Computed values

MgAu2F8 (C2/m, no. 12), two-dimensional (2D) nanosheet, 1-layer by r2SCAN+rVV10 => CBM depth below vacuum 5.98 eV
Cu2HfS3 (P2_1/m, no. 11), (100) surface plane, 12.1 Å thin film by rev-vdW-DF2 => ionization energy 5.11 eV
Cu2HgSiS2Te2 (C2, no. 5), Pb(Cu) defect, 1 out of 8 by r2SCAN => lattice constant a 12.35 Å, b-axis lattice constant 5.995 Å, length of lattice vector c 5.879 Å, average distance from the dopant site to its 4 nearest neighbors 2.951 Å, change in average atomic volume 4.184 %
Ti2InS (R3m, no. 160), (11-20) surface plane, 10.0 Å thin film by PBEsol => mean NN distance 2.437 Å, film thickness t from the outermost nuclear positions 9.097 Å, shortest interatomic distance 2.278 Å